Simulation summary

At the DFT-r2SCAN level, the (001) surface plane of GeSiO4 (#113) (thickness t = 16.7 Å) shows an E_surf of 2.8 J/m2.
At the DFT-HSE06 level, In at the Ge position (site 1 of 6) in Ge3Si (#160) (1 of 24 replaced) (remark: doubtful) shows a theoretical widest DOS gap near the Fermi level EF of 0.524 eV, a total magnetization of the cell of 0.000 μB and a largest local magnetic moment (spin contribution) of 0.000 μB.
At the DFT-HSE06 level, the (010) surface plane of Ge2STe (#11) (thickness t = 6.0 Å) shows a theoretical direct gap Eg,dir of 1.307 eV.
According to DFT-HSE06, a freestanding sheet of MoSn4S10 (#12) (2L) has a net magnetic moment μ of 0.1 μB/atom.
According to MACE-MPA-0 (machine-learned potential), Y2ScIn2 (P4/mbm) has a minimum optical phonon frequency ω_min at the Γ point (imaginary modes negative) of 66.65 cm^-1.
At the DFT-r2SCAN level, a sheet of Hf3S2SeTe3 (R3) (4 layers) shows an ionization potential of 4.8 eV.
At the DFT-PBEsol level, RhAl3 (#62) shows a V/N of 16 Å³ per atom.
According to DFT (LDA), a freestanding sheet of ZrSSe (#31) (5L) has an orientationally averaged effective hole mass (harmonic average) of 0.181 m_e.